DFT results

aqueous equilibrium [GeCl2(OH)2(H2O)] + Cl⁻ + H⁺ ⇌ [GeCl3(OH)] + 2 H2O by r2SCAN-D4/SMD//B3LYP-D4 with 12 explicit outer waters (remark: not checked against measurements, and ωB97M-V/SMD's mean absolute error on binding constants is 1.8 log units; a structure keeps a stray imaginary mode) => log K value for the reaction at 25 °C -9.8
(2×1)-reconstructed Si₀.₅Ge₀.₅(100) with each dimer atom capped by a single H, C atom (in C6H18N3Sn; bonded to 3 H and N; one of 6 alike) of reacted Sn(NMe2)4 (split into C6H18N3Sn (on Ge) and C2H6N (on Si)), adsorbate coverage of 0.82 per nm² by PBEsol ΔSCF on r2SCAN+rVV10 geometries (remark: not checked against measurements; one random arrangement of the alloy; other products may be lower) => C 1s binding energy shift with respect to C bound to 3 H and one N in gas-phase TDMASn -1.15 eV
amorphous Al₂O₃ with no terminating surface groups, reaction SiMe3(NMe2) → SiC4H12N* + CH3* (SiMe3(NMe2) = (dimethylamino)trimethylsilane), in-plane cell area 1.11 nm² by r2SCAN+rVV10 (remark: not checked against measurements; one patch of a glass that a learned potential made) => energy change of reaction from isolated reactants to adsorbed products -2.55 eV
amorphous InGaZnO₄ with a low mass density of 5.53 g cm⁻³, O atom (bonded to 2 Ga and 1 Zn; 2.89 Å from the defect) at an O vacancy holding one H (charge +1; as H on metal; the missing O was bonded to 1 Ga and 2 Zn; nearest metals Ga at 1.7 Å, Zn at 1.8 Å, Zn at 2.4 Å, Zn at 3.3 Å and Zn at 3.4 Å) by HSE06 on r2SCAN geometries (remark: such values missed their lab check; a learned potential made the glass) => ¹⁷O quadrupolar coupling constant C_Q 5.57 MHz
reaction TaNI* → TaN* + I* on N-terminated ε-TaN(10-11) by rev-vdW-DF2 (remark: this method puts whole depositions too far uphill) => ΔE_rxn (species adsorbed separately) -0.08 eV
monoclinic HfO2 (P21/c), Cu on Hf's site, net spin 2 μB at charge -1 and 1 μB at charge -2, in a metastable form at charge -2 by hybrid DFT (HSE06) (remark: the spin is unsure; such barriers missed their lab check, and real ones can be far lower) => E_b (Marcus), electron capture, q = -1 2.49 eV
Si-N bond-breaking step for H-rich SiN_x:H or polysilazane (cluster model SiH(NH₂)₂-NHSiH₃) reacting with the HF/H₃O⁺ pair in water, 3 extra explicit H2O, [preassociated etchant] = 1 M, associative mechanism by ωB97M-V/C-PCM//B3LYP-D4 (remark: this method missed its lab check; probably overstates the barrier, as another protonated group would leave first; ωB97M-V's Si-N barriers are far below those from measured etch rates) => effective activation Gibbs energy at 25 °C (maximum rise above the lowest preceding minimum, reactants included) 33.5 kJ/mol, log10 of the Eyring rate constant per bond (s⁻¹) at 25 °C and 1 M preassociated etchant 6.9
zinc-blende indium monophosphide (F4̄3m, #216), point defect P_In, charge +2, atom: In with 4 P at 2.54 to 2.68 Å, 4.1 Å from the defect by r2SCAN ΔSCF (remark: such values missed their lab check, which had only other elements; one k-point can split like atoms by about 0.3 eV) => In 3d XPS chemical shift relative to the defect-free host 0.57 eV, initial-state component of the indium 3d XPS chemical shift, referenced to the defect-free host 0.58 eV, final-state contribution to the In 3d core-level shift relative to the perfect crystal -0.01 eV